Simulation summary

CoPdPt$_2$Ni$_4$ (space group Pmmm); DFT (PBEsol) (remark: doubtful: it includes the strain energy of another functional's geometry); ΔE$_f$: -0.03 eV per atom